Simulation summary

| crystal | space group | system | experimental value | functional | remark | result |
|---|---|---|---|---|---|---|
| silicon(IV) oxide | C222₁ | +3.6% shear strain between [100] and [010] | unstrained SiO2 (amorphous): electronic permittivity 2.25; unstrained SiO2 (quartz, P3121): refractive index 1.55 (average index) | DFT-LDA | - | average ε∞ 2.240; orientationally averaged refractive index in the long-wavelength limit 1.497 |
| Cu₂GaBTe₄ | I-4 | +1% uniaxial strain along [100] | - | GGA-PBEsol | doubtful | average ε∞ 13.20; orientationally averaged refractive index in the long-wavelength limit 3.633 |
| Rb₂K₂BeP₂ (rubidium potassium beryllium phosphide) | R-3m | - | - | GGA-PBEsol | doubtful | average ε∞ 4.478; orientationally averaged refractive index in the long-wavelength limit 2.116 |
| RbAgSb₂S₄ | C2 | - | - | GGA-PBEsol | doubtful | average ε∞ 7.014; orientationally averaged refractive index in the long-wavelength limit 2.648 |
| Ba2Se3 | P-1 | - | - | r2SCAN meta-GGA | - | average ε∞ 6.253; orientationally averaged refractive index in the long-wavelength limit 2.501 |
| anti-Ruddlesden–Popper Ca₄Bi₂O | - | +4.5% shear strain between [100] and [001] | - | PBEsol+D3(BJ) | doubtful | average ε∞ 12.97; orientationally averaged refractive index in the long-wavelength limit 3.601 |
| ordered MgS₀.₂₅Se₀.₅Te₀.₂₅ | P-4m2 | +1.6% uniaxial strain along [110], other dimensions held | - | EV93 | - | average ε∞ 4.380; orientationally averaged refractive index in the long-wavelength limit 2.093 |
| Ag2HgCl2Br2 | C2 | +2.25% shear strain between [001] and [010] | - | GGA-PBEsol | doubtful | average ε∞ 4.527; orientationally averaged refractive index in the long-wavelength limit 2.128 |
| La3YIn4O12 | Pm | - | - | r2SCAN meta-GGA | - | average ε∞ 4.421; orientationally averaged refractive index in the long-wavelength limit 2.103 |
| BaCa2I6 | P-31m | - | - | GGA-PBEsol | - | average ε∞ 3.748; orientationally averaged refractive index in the long-wavelength limit 1.936; refractive index difference ne − no -0.015 |
| InPSTe3 | P1 | - | - | r2SCAN meta-GGA | doubtful | average ε∞ 8.924; orientationally averaged refractive index in the long-wavelength limit 2.987 |
| LiBa₄B₃N₆ | Im-3m | - | - | HLE16 | - | average ε∞ 3.685; orientationally averaged refractive index in the long-wavelength limit 1.920; refractive index difference ne − no 0.000 |
| Cs₂TlInTe₂ (cesium thallium indium telluride) | Pm | 2 + 2 superlattice | - | GGA-PBEsol | - | average ε∞ 7.439; orientationally averaged refractive index in the long-wavelength limit 2.727 |
| Sr₂Ag₂AsPO₈ | Amm2 | - | - | GGA-PBEsol | - | average ε∞ 3.671; orientationally averaged refractive index in the long-wavelength limit 1.916 |
| KGaSe₂ (potassium gallium selenide) | I-42d | - | - | r2SCAN meta-GGA | - | average ε∞ 4.937; orientationally averaged refractive index in the long-wavelength limit 2.222; refractive index difference ne − no -0.079 |
| CsRbNaAlH₆ | F-43m | +1% biaxial strain in the (001) plane, other dimensions held | - | HLE16 | - | average ε∞ 2.872; orientationally averaged refractive index in the long-wavelength limit 1.695; refractive index difference ne − no -0.002 |
| Rb₂LiTlCl₆ (rubidium lithium thallium chloride) | Fm-3m | - | - | PBEsol+D3(BJ) | - | average ε∞ 3.363; orientationally averaged refractive index in the long-wavelength limit 1.834; refractive index difference ne − no 0.000 |
| Mg2Si2P3As | C2 | - | - | GGA-PBEsol | doubtful | average ε∞ 9.236; orientationally averaged refractive index in the long-wavelength limit 3.039 |
| RbSbO₂ | C2/c | - | - | PBEsol+D3(BJ) | - | average ε∞ 3.626; orientationally averaged refractive index in the long-wavelength limit 1.904 |
| LiLu₂NbO₆ (lithium lutetium niobium oxide) | R3 | on the lattice of LiSc2NbO6 | - | r2SCAN+D3(BJ)-ATM | - | average ε∞ 4.228; orientationally averaged refractive index in the long-wavelength limit 2.056; refractive index difference ne − no -0.044 |
| PbCd₃SeS₃ | Cm | - | - | GGA-PBEsol | - | average ε∞ 6.948; orientationally averaged refractive index in the long-wavelength limit 2.636 |
| Fr₂AgGaF₆ (francium silver gallium fluoride) | Fm-3m | - | - | EV93 | - | average ε∞ 2.607; orientationally averaged refractive index in the long-wavelength limit 1.615; refractive index difference ne − no 0.000 |
| beryllium silicon nitride | I-42d | - | - | r2SCAN meta-GGA | - | average ε∞ 4.138; orientationally averaged refractive index in the long-wavelength limit 2.034; refractive index difference ne − no -0.038 |
| Sr3MgO4 | Cmmm | - | - | HLE16 | - | average ε∞ 3.251; orientationally averaged refractive index in the long-wavelength limit 1.803 |